compound, space group, case, theory, remark, result
K2NiF4-type calcium orthogermanate, I4/mmm, -, PBEsol, -, onset of strong absorption (10 per μm) 4.734 eV; reflectance at 589 nm 12.27 %; refractive index at 589 nm 2.078; extinction coefficient at 589 nm 0.000; refractive index at 193 nm 2.470; extinction coefficient at 193 nm 0.984
SnWS2Se2, P-3m1, -, optB86b-vdW, -, theoretical band gap 0.00 eV
CaSnS2, P4/nmm, started as P21/m, r2SCAN, -, formation energy -1.41 eV/atom
Rb2UF6 (rubidium hexafluorouranate(IV)), P-62m, -, HISS, -, theoretical band gap 5.29 eV
TiGeO4, C2/m, -, HSE06, -, theoretical band gap 4.40 eV
TiGa4O8, C2/m, at 6 GPa, r2SCAN, -, hole mass (harmonic mean over directions) 3.189 m_e
perovskite BiSrO3, -, -, B3LYP, -, theoretical band gap 1.85 eV
Ba4PtSeI2, P2/m, -, r2SCAN, -, volume 40.6 Å³/atom
Ni10Mn, C2/m, +1.2% uniaxial strain along [010], r2SCAN, -, net magnetic moment 0.94 μB/atom
AlAgPdHf, P-43m, -, optB86b-vdW, doubtful: it includes the strain energy of another functional's geometry, energy relative to the F-43m order -3.522 meV/atom
PtHfS3Te, P3m1, "+4.5% uniaxial strain along [0001], other dimensions held", MN15-L, -, mean electron effective mass 0.70 m_e
La2ZnMgGe2, Immm, -, PET-MAD-S 1.6 (machine-learned potential), without LO-TO splitting, highest zone-center phonon frequency 242 cm-1
Fe2VCSn, P4/mmm, -, LAK, not the ground state; doubtful: it includes the strain energy of another functional's geometry, formation energy 0.13 eV/atom
BiAlBa2O6, Fm-3m, -, HSE06, -, theoretical smallest direct gap 1.381 eV
Al5Ni2Co2Pt, R3m, -, r2SCAN, doubtful: it includes the strain energy of another functional's geometry, formation energy -0.71 eV/atom
MnPd2In, Fm-3m, +2% biaxial strain in the (001) plane, PBEsol, -, "orbital moment of the most magnetic element 0.010 μB; energy relative to the unstrained cell 1.762 meV/atom; mean in-plane stress, positive in tension 1.068 GPa"